PBEsol predicts that neutral C_N (site 3 of 5) in triclinic Hf4Ti2CN5 in P1 (24-site supercell, all Δμ = 0 relative to the elemental phases) has a ΔE_f of 1.57 eV. MACE-MPA-0 (machine-learned potential) gives neutral H_i in cubic ScPdCuSn in F-43m (32-site supercell, all Δμ = 0 relative to the elemental phases) a ΔE_f of 0.54 eV. HSE06 predicts that neutral Co_Fe (14-fold site) in tetragonal Fe3Co4Pt in I4/mmm (32-site supercell, all Δμ = 0 relative to the elemental phases) (remark: doubtful: it includes the strain energy of another functional's geometry) has a ΔE_f of 0.33 eV. PET-OMat-S (machine-learned potential) gives neutral In_K (site 1 of 2) in tetragonal K3In2Br5 in I4/mmm (30-site supercell, all Δμ = 0 relative to the elemental phases) a ΔE_f of 2.21 eV. LDA predicts that neutral O_i in monoclinic HCrO2 in Cc (32-site supercell, all Δμ = 0 relative to the elemental phases) (remark: doubtful: it includes the strain energy of another functional's geometry) has a ΔE_f of 2.01 eV. PBEsol gives a neutral Ge-on-Sn antisite in SnGe5 in Pmm2 (24-atom cell, Sn-rich) a ΔE_f of -0.15 eV. PBEsol gives a neutral O interstitial in TaCo4Ag in F-43m (24-atom cell, from the pure elements) a ΔE_f of -0.45 eV. r2SCAN+SOC gives neutral V_Au (next to 6 Au, 2 Ca and 6 La) in monoclinic CaLa5Au6 in C2/m (24-site supercell, all Δμ = 0 relative to the elemental phases) (remark: doubtful: it includes the strain energy of another functional's geometry) a ΔE_f of 1.76 eV. HSE06 gives neutral O_i in monoclinic Ag3AuS2 in C2/c (24-site supercell, all Δμ = 0 relative to the elemental phases) (remark: doubtful: it includes the strain energy of another functional's geometry) a ΔE_f of 0.20 eV. r²SCAN gives neutral C_i in tetragonal VPd6Sb in P4/mmm (32-site supercell, all Δμ = 0 relative to the elemental phases) a ΔE_f of 2.25 eV. LDA gives a neutral Zn interstitial in Zn8SeTe7 in Cm (32-atom cell, from the pure elements) (remark: doubtful: it includes the strain energy of another functional's geometry) a ΔE_f of 1.70 eV. PBEsol gives neutral V_Pt in tetragonal WMoPt2 in P4/mmm (32-site supercell, all Δμ = 0 relative to the elemental phases) a ΔE_f of 3.06 eV. MS-PBEl predicts that neutral Ba_Ga (site 2 of 5) in tetragonal Ba2InGa7 in P-4m2 (30-site supercell, all Δμ = 0 relative to the elemental phases) (remark: doubtful: it includes the strain energy of another functional's geometry) has a ΔE_f of 1.80 eV. PBEsol gives a neutral Sn vacancy (8-fold site) in Sr2AgSn5 in I4mm (32-atom cell, from the pure elements) (remark: doubtful) a ΔE_f of 0.81 eV. vdW-DF-cx gives neutral V_O (next to 4 Zn) in rhombohedral CdZn3SnO6 in R3m (33-site supercell, all Δμ = 0 relative to the elemental phases) (remark: doubtful: it includes the strain energy of another functional's geometry) a ΔE_f of 2.63 eV. MACE-MPA-0 (machine-learned potential) gives neutral V_Sr in cubic Sr2GaTaO6 in Fm-3m (40-site supercell, all Δμ = 0 relative to the elemental phases) a ΔE_f of 7.26 eV. r2SCAN+SOC predicts that neutral Ca_Sn in hexagonal Ca3Sn in P63/mmc (24-atom cell, Sn-rich growth conditions) has a ΔE_f of 4.90 eV. r²SCAN gives a neutral Rh vacancy (5-fold site) in ZrRh6Ge4 in P-6m2 (33-atom cell, from the pure elements) a ΔE_f of 1.49 eV. r2SCAN+rVV10 predicts that a neutral Li interstitial in CaB2NbO6 in R-3 (40-atom cell, from the pure elements) (remark: doubtful: it includes the strain energy of another functional's geometry) has a ΔE_f of 0.58 eV. r²SCAN gives neutral Ag_Al (site 1 of 3) in monoclinic YAg7Al5 in C2 (26-site supercell, all Δμ = 0 relative to the elemental phases) a ΔE_f of -0.01 eV. r2SCAN+D3(BJ)-ATM predicts that neutral V_Ca in tetragonal Ca4Sb2S in I-42d (28-site supercell, all Δμ = 0 relative to the elemental phases) has a ΔE_f of 3.44 eV. PBEsol gives neutral Fe_Hf in tetragonal HfFe2Al in P4/mmm (32-site supercell, all Δμ = 0 relative to the elemental phases) (remark: doubtful: two programs disagree under PBEsol) a ΔE_f of 1.08 eV. OFR2 gives a neutral N interstitial in NbMoN2 in Pmma (32-atom cell, from the pure elements) (remark: doubtful: it includes the strain energy of another functional's geometry) a ΔE_f of 2.35 eV. PBEsol predicts that neutral V_Ni (next to 4 Ag, 4 Co and 4 Ni) in tetragonal Co4Ni3Ag in P-4m2 (32-site supercell, all Δμ = 0 relative to the elemental phases) has a ΔE_f of 1.00 eV. MACE-MPA-0 (machine-learned potential) gives neutral V_Cs in orthorhombic CsLa2CuSe4 in Cmcm (32-site supercell, all Δμ = 0 relative to the elemental phases) a ΔE_f of 2.37 eV. HSE06 predicts that neutral V_Mo in rhombohedral Ti3MoC4 in R-3m (32-site supercell, all Δμ = 0 relative to the elemental phases) (remark: doubtful: it includes the strain energy of another functional's geometry) has a ΔE_f of 5.36 eV. HSE06 predicts that a neutral Zn vacancy in Fr4ZnP2 in R-3m (28-atom cell, from the pure elements) (remark: doubtful: it includes the strain energy of another functional's geometry) has a ΔE_f of 2.75 eV. vdW-DF3-opt1 gives neutral V_Nb (3-fold site) in rhombohedral Zr2Nb2C3 in R3m (28-site supercell, all Δμ = 0 relative to the elemental phases) (remark: doubtful: it includes the strain energy of another functional's geometry) a ΔE_f of 3.70 eV. LDA predicts that a neutral Al interstitial in Sr2Zn7Al in P-4m2 (30-atom cell, from the pure elements) (remark: doubtful: it includes the strain energy of another functional's geometry) has a ΔE_f of 0.65 eV. r2SCAN+D3(BJ) predicts that neutral La_Ca in rhombohedral Ca2LaN2 in R-3m (35-site supercell, all Δμ = 0 relative to the elemental phases) has a ΔE_f of -0.72 eV. vdW-DF2 predicts that neutral H_i in tetragonal Sr2Pd4P3Sb in P-4m2 (30-site supercell, all Δμ = 0 relative to the elemental phases) (remark: doubtful: it includes the strain energy of another functional's geometry) has a ΔE_f of 0.75 eV. vdW-DF2 predicts that a neutral C vacancy in monoclinic BaCO3 in P21/m (40-atom cell, from the pure elements) (remark: doubtful: it includes the strain energy of another functional's geometry) has a ΔE_f of 6.09 eV.